Calculated properties

AgScSe2 [P-3m1]
functional: r²SCAN
density: 5.91 g cm⁻³
decomposition energy (negative if stable): -1 meV atom⁻¹
cohesive energy: 4.27 eV per atom
observed: AgScSe2 (orthorhombic, AgErSe2 type, P212121): density 5.33 g/cm³ (X-ray density)

Ru₂MgSc₃ [P4/mmm]
functional: PBEsol
density: 5.43 g cm⁻³
decomposition energy (negative if stable): -7 meV atom⁻¹
Fermi-level density of states: 0.62 per eV per atom